First-principles data

Compound & Symmetry & Case & Theory & Remark & Result \\
\hline
orthorhombic LaScO₃ & - & +3% strain applied along the [001] axis & PET-OMat-S (machine-learned potential) & - & strain energy 7.780 meV per atom; uniaxial stress (+ tensile, − compressive) 6.272 GPa \\
trigonal ordered Hg₀.₅Zn₀.₅Se & #156 & biaxially strained by -0.8% in the (10-10) plane & Stillinger-Weber (force field) & - & strain energy 0.970 meV per atom; direction-averaged in-plane stress σ_ip (positive for tension) -0.753 GPa \\
cubic SrNbO₃ & - & under biaxial strain of +2.4% in the (001) plane, other dimensions fixed & SCAN & doubtful: it includes the strain energy of another functional's geometry & strain energy 34.24 meV per atom \\
monoclinic Ag1 Al1 Cu1 & #12 & biaxially strained by -1.5% in the (001) plane & DFT-r2SCAN & doubtful & strain energy 2.473 meV per atom \\
Hf2TiWO8 & Pmmm & +1.6% uniaxial strain along [100] & MACE-MPA-0 (machine-learned potential) & - & strain energy 2.596 meV per atom; uniaxial stress (+ tensile, − compressive) 4.259 GPa \\
hexagonal-diamond Ge & P63/mmc & +3.6% biaxial strain in the (0001) plane & DFT (LDA) & - & strain energy 29.43 meV per atom; direction-averaged in-plane stress σ_ip (positive for tension) 5.589 GPa \\
hexagonal C1 Cr2 N1 & #187 & -4.5% strain applied along the [0001] axis & SevenNet-l3i5 (machine-learned potential) & - & strain energy 21.00 meV per atom; uniaxial stress (+ tensile, − compressive) -7.595 GPa \\
orthorhombic Fe2 Mn1 Ni5 Pd4 & #25 & biaxially strained by -1.2% in the (100) plane & MACE-MPA-0 (machine-learned potential) & - & strain energy 2.847 meV per atom; direction-averaged in-plane stress σ_ip (positive for tension) -2.994 GPa \\
hexagonal Ag2 Co1 Cu1 & #187 & under biaxial strain of +1% in the (0001) plane, other dimensions fixed & EAM (force field) & - & strain energy 2.766 meV per atom; direction-averaged in-plane stress σ_ip (positive for tension) 2.969 GPa \\
cubic C1 Fe3 Zn1 & #221 & biaxially strained by +0.8% in the (001) plane & CHGNet 0.3.0 (machine-learned potential) & - & strain energy 1.296 meV per atom; direction-averaged in-plane stress σ_ip (positive for tension) 2.876 GPa \\
monoclinic ordered Zr₀.₂₅Ti₀.₇₅Si & #6 & uniaxial [010] strain of -3%, laterally clamped & MACE-MPA-0 (machine-learned potential) & - & strain energy 12.06 meV per atom; uniaxial stress (+ tensile, − compressive) -8.230 GPa \\
Cu3Au-type VPt₃ & - & biaxially strained by -1.5% in the (111) plane & MEAM (force field) & - & strain energy 9.134 meV per atom; direction-averaged in-plane stress σ_ip (positive for tension) -7.112 GPa \\
orthorhombic ordered ZrNCl₀.₅Br₀.₅ & #25 & biaxially strained by +1.6% in the (001) plane & MACE-MPA-0+D3(BJ) (machine-learned potential) & - & strain energy 5.881 meV per atom; direction-averaged in-plane stress σ_ip (positive for tension) 2.813 GPa \\
In4P3As & Cm & +1.5% biaxial strain in the (001) plane, other dimensions held & GFN1-xTB (tight binding) & - & strain energy 5.165 meV per atom; direction-averaged in-plane stress σ_ip (positive for tension) 1.988 GPa \\
wurtzite SiGe & P63mc & +2.4% uniaxial strain along [11-20] & GFN1-xTB (tight binding) & - & strain energy 4.262 meV per atom; uniaxial stress (+ tensile, − compressive) 2.416 GPa \\
monoclinic ordered Sn₀.₅Ge₀.₅Se & #6 & [001]–[010] shear strain: +2.4% & PET-OMAD-S (machine-learned potential) & - & strain energy 0.533 meV per atom; shear stress τ 0.276 GPa \\
monoclinic ordered Si₀.₅Ge₂.₅N₄ & #6 & biaxially strained by -0.8% in the (001) plane & SevenNet-l3i5+D3(BJ) (machine-learned potential) & - & strain energy 1.558 meV per atom; direction-averaged in-plane stress σ_ip (positive for tension) -2.592 GPa \\
w-BN & P63mc & -1.5% biaxial strain in the (0001) plane & DFT-PBE & - & strain energy 9.876 meV per atom; direction-averaged in-plane stress σ_ip (positive for tension) -16.85 GPa \\
monoclinic Al2 Ni3 Ti3 & #6 & under biaxial strain of +2% in the (001) plane, other dimensions fixed & SevenNet-0 (machine-learned potential) & - & strain energy 10.08 meV per atom; direction-averaged in-plane stress σ_ip (positive for tension) 5.570 GPa \\
monoclinic Na1 O4 Zn1 & #10 & +1.5% strain applied along the [010] axis & PET-OMat-S (machine-learned potential) & - & strain energy 0.637 meV per atom; uniaxial stress (+ tensile, − compressive) 1.211 GPa \\
trigonal Fe1 Li2 P2 S6 & #149 & under biaxial strain of +1.5% in the (0001) plane, other dimensions fixed & MACE-MPA-0 (machine-learned potential) & - & strain energy 2.700 meV per atom; direction-averaged in-plane stress σ_ip (positive for tension) 1.473 GPa \\
PdAuSn8 & C222 & +3.38% shear strain between [001] and [100] & PET-OMAD-S (machine-learned potential) & - & strain energy 3.066 meV per atom; shear stress τ 1.198 GPa \\
tetragonal Al4 Ba1 Pb1 Te8 & #89 & biaxially strained by -3% in the (001) plane & SevenNet-l3i5 (machine-learned potential) & - & strain energy 8.958 meV per atom; direction-averaged in-plane stress σ_ip (positive for tension) -1.451 GPa \\
NbWAs2P2 & Cm & -1.5% uniaxial strain along [001] & PET-OMat-S (machine-learned potential) & - & strain energy 2.935 meV per atom; uniaxial stress (+ tensile, − compressive) -3.647 GPa \\
tetragonal Ba2 O6 Sn1 Ti1 & #123 & +1.5% strain applied along the [110] axis & DFT-r2SCAN & - & strain energy 2.337 meV per atom; uniaxial stress (+ tensile, − compressive) 3.976 GPa \\
rutile ZnF2 & P42/mnm & -0.8% uniaxial strain along [100] & MACE-MPA-0+D3(BJ) (machine-learned potential) & - & strain energy 0.146 meV per atom; uniaxial stress (+ tensile, − compressive) -0.472 GPa \\
rhombohedral Al1 Cd1 In1 O4 & #160 & biaxially strained by +0.75% in the (0001) plane & DFT-PBEsol & - & strain energy 0.825 meV per atom; direction-averaged in-plane stress σ_ip (positive for tension) 1.620 GPa \\
rhombohedral Mn1 O6 Sn1 Ti2 & #146 & biaxially strained by -1% in the (0001) plane & CHGNet 0.3.0 (machine-learned potential) & - & strain energy 1.653 meV per atom; direction-averaged in-plane stress σ_ip (positive for tension) -2.199 GPa \\
orthorhombic S2 W1 Zr1 & #25 & -3% strain applied along the [010] axis & rev-vdW-DF2 & doubtful & strain energy 11.49 meV per atom \\
tetragonal ordered CuIn₀.₅Ga₀.₅Te₂ & #82 & uniaxial [001] strain of +3%, laterally clamped & DFT-PBEsol & doubtful & strain energy 5.364 meV per atom \\
Pb3CdS4 & R-3m & +2% biaxial strain in the (0001) plane & SevenNet-0 (machine-learned potential) & - & strain energy 4.406 meV per atom; direction-averaged in-plane stress σ_ip (positive for tension) 1.377 GPa \\
ordered MoS₀.₅Se₁.₅ & - & 2D sheet, -1% in-plane uniaxial strain perpendicular to the shortest lattice vector & GFN1-xTB (tight binding) & - & strain energy 0.773 meV per atom; uniaxial stress as force per unit width (positive for tension) -0.781 N/m \\